Computed values

Formula & Space group & Theory & Pd$_5$AuIn$_2$–Pd$_5$AuBi$_2$ mixing energy (I4/mmm endmembers as reference) [meV/atom] \\
\hline
orthorhombic Pd$_{10}$Au$_2$In$_3$Bi & Pmmm, orthorhombic & DFT-PBEsol & -28.20 \\